Calculated properties

| Formula | Space group | System | Functional | Remark | Result |
|---|---|---|---|---|---|
| reaction TiI4* + H* → TiI3* + HI* on Al-terminated Al3Ti(110) precovered with 17.1 H per nm² | - | periodic surface cell of 1.4 square nanometres | optB88-vdW//rev-vdW-DF2 | the same calculation in rev-vdW-DF2 missed its lab check on clean surfaces' barriers; the surface itself rearranges; the layer rearranges into a higher form than its reference, and a lower one may exist; close to its periodic image, so may depend on the cell's size; the search may have missed a lower arrangement of the layer; the clean surface's value is doubtful | energy of the transition state less that on the clean surface, both relative to the gas 0.60 eV |
| A-La2O3 | - | point defect Si_{La}, charge 0, spin 1/2, about Cs symmetry, nucleus: O with 4 La at 2.33 to 2.44 Å, 2.44 Å from the atom with the most spin, mean of 2 alike | HSE06 | this charge is never the stable one; probably depends on the cell's size | isotropic ¹⁷O hyperfine coupling a -2.52 MHz; axial ¹⁷O hyperfine coupling b (A∥ = a + 2b) -4.22 MHz; quadrupole coupling eQVzz/h of ¹⁷O 1.01 MHz; field-gradient asymmetry η 0.83; net spin on the atom (in its Voronoi cell) 0.080 electrons; net p spin on the atom (in its PAW sphere) 0.016 electrons |
| AlN | P63mc | O_i at the ⟨c⟩ screw threading dislocation core, b = [0001], u = [0001], lowest-energy core of those found, linear defect density 1/(10.0 Å) | HSE06 on r2SCAN geometries | the same calculation in r2SCAN missed its lab check in Si | binding energy to the dislocation (positive if they attract, Fermi level 1.8 eV above the valence band) 6.73 eV; binding energy to the dislocation (positive if they attract, Fermi level 3.94 eV above the valence band) 5.81 eV |
| 3C-SiC | - | point defect Mn_{Si}, 3C polytype, charge +1, spin 1, about Td symmetry, nucleus: C with 4 Si at 1.88 to 1.89 Å, 3.62 Å from the atom with the most spin, mean of 12 alike | r2SCAN on HSE06 geometries | may be spin-contaminated; in a test radical the isotropic part was over 25% off the all-electron value | isotropic ¹³C hyperfine coupling a 0.35 MHz; axial ¹³C hyperfine coupling b (A∥ = a + 2b) 0.53 MHz |
| nickel at the coincidence-lattice interface between Mo(110) and the Si-terminated (111) face of cubic 3C-SiC | - | solute replacing the most open Mo atom, one per 0.84 nm², 6:5 surface-cell coincidence, 19.5° rotation, strain on SiC 2.3% and 0.2% | r²SCAN | not checked against measurements; an idealized interface, with no sites tried inside the SiC | segregation energy from a substitutional site in bulk Mo (negative if bound) -0.54 eV |
| Cu | Fm-3m | adsorbed atomic I on the (111) surface, unreconstructed, with the A step (close-packed, with a square microfacet), on the vicinal (557) surface with terraces 12.4 Å wide, one I per 7.6 Å of step, with I at the step, bonded to 2 Cu of the step's edge, 2 Cu of the step's foot and 1 Cu of the terrace | RPBE on rescaled PBEsol geometries | not checked against measurements | energy relative to its best terrace site -0.02 eV |
| TiB2 | P6/mmm | Li in solid solution, element-rich limits at μi = μi(pure element) or where a vacancy formation energy reaches zero, other compounds neglected | r²SCAN | not checked against measurements; may not be converged with the cell's size; this route is in doubt | equilibrium activation energy of diffusion as an interstitial, from its most stable site (Ti-rich) 3.68 eV; equilibrium activation energy of diffusion as an interstitial, from its most stable site (B-rich) 7.05 eV |
| NiF2(110) | - | reaction Ni(PMe3)* + PMe3(g) → Ni(PMe3)2* at a top Ni atom (originally bonded to 5 F), 1.20 nm² cell | rev-vdW-DF2//r2SCAN+rVV10 | not checked against measurements; its electronic state is in doubt | reaction energy of the ligand's uptake -0.62 eV |
| Nb2N | P-31m | point defect Na_{Nb}, element-rich limits at μi = μi(pure element) or where a vacancy formation energy reaches zero, other compounds neglected | r²SCAN | not checked against measurements | solution energy (Nb-rich, Na from bulk Na) 2.50 eV; solution energy (N-rich, Na from bulk Na) 0.92 eV |
| Si–N bond rupture upon H3PO4 attack on the silicon nitride model compound SiF3-N(SiH3)2 in aqueous media | - | no explicit water beyond the model, etchant concentration 1 mol·L⁻¹, associative mechanism | PBE0-D3(BJ)/SMD//B3LYP-D4 | this method missed its lab check; ωB97M-V's Si-N barriers are far below those from measured etch rates | Gibbs energy barrier at 25 °C (largest rise from the reactants or any minimum reached first) 37.7 kJ/mol; log10 of the Eyring rate per bond in s⁻¹ (25 °C, 1 mol/L of etchant) 6.2 |
| ZrO2(-111) (monoclinic, clean surface) | - | surface Zr atom (bonded to 6 O, and to O of the adsorbate; 1.4 Å below the adsorbate-free surface's top heavy atom) beside reacted SiMe3(OMe) (split into C3H9Si (on O) and CH3O (on Zr)), surface coverage 0.75 nm⁻² | r2SCAN ΔSCF on r2SCAN+rVV10 geometries | its lab check passed, but had no case like this; its calibration, in a metal, may not carry over; other products may be lower; less sure for a transition metal in a compound | core-level Zr 3d5/2 binding energy (from the vacuum level of the adsorbate-free surface, calibrated to one measured line) 186.75 eV |
| hydrogenated amorphous silicon carbonitride (SiCN:H) with 21% H (modelled as Si46N32C26H28) | - | reaction Si-H + HBr → Si-Br + H2 of one molecule with one Si-H bond, at one 1.5 Å bond picked as typical, with the attacked Si bonded to H at 1.50, C at 1.78, C at 1.82 and C at 1.97 Å, and the leaving H to 1 Si, with the molecule beside it, before it reacts | r2SCAN+rVV10 | the glass is a bond-switching model | Bader charge of the attacked Si 2.76 e; Bader charge of the leaving H -0.67 e; Bader charge of the molecule's Br -0.28 e; Bader charge of the transferred H 0.24 e |